DFT results

the gas-phase dissociation GeCp2⁻ (rearranged) → GeCp⁻ (rearranged) + Cp | ωB97M-V//ωB97X-D3(BJ) (remark: not checked against measurements) | reaction energy for dissociation at 0 K: 2.30 eV
breakup of free MnI(CO)₄⁺ into the CO⁺ fragment ion and its neutral partner MnI(CO)₃ | ωB97M-V//ωB97X-D3(BJ) (remark: not checked against measurements; far from the other functionals; a ground state's spin is unsure) | reaction energy for dissociation at 0 K: 7.88 eV
the gas-phase dissociation GeH2(PMe3)⁺ → GeH(PMe3)⁺ + H | ωB97M-V//ωB97X-D3(BJ) (remark: not checked against measurements) | reaction energy for dissociation at 0 K: 2.18 eV
gas-phase dissociation SiCl3(StBu)⁻ (in loosely held pieces) → SiCl2(StBu) + Cl⁻ | ωB97M-V//ωB97X-D3(BJ) (remark: not checked against measurements) | reaction energy for dissociation at 0 K: 2.20 eV